Computed values

potassium niobium ruthenium oxide (K2NbRuO6) (Fm-3m)
functional: MACE-MPA-0 (machine-learned potential)
polycrystalline longitudinal sound velocity: 7.464 km s⁻¹
transverse wave speed cT in a polycrystalline solid: 4.144 km s⁻¹
Debye temperature ΘD from the average sound velocity: 587.6 K